Simulation summary

near-interfacial V_O defect containing 2 added F atoms, a-Al2O3 on a-InGaZn4O7, z = 1.9 Å into amorphous Al2O3, with z = 0 at interface 1
functional: TASK
remark: one site in one model; one charge is only metastable; the glass itself may hold the carrier; the same calculation in HSE06 missed its lab check
(+2/+1) charge transition level above the a-InGaZn4O7 VBM: -0.80 eV
(+1/0) charge transition level above the a-InGaZn4O7 VBM: -0.37 eV

near-interfacial V_O defect containing 2 added H atoms, a-HfO2 on a-InGaZn4O7, z = 1.0 Å into amorphous HfO2, with z = 0 at interface 1
functional: r2SCAN meta-GGA
remark: one site in one model; a metastable level in HSE06; the same calculation in HSE06 missed its lab check
(+1/0) charge transition level above the a-InGaZn4O7 VBM: 0.41 eV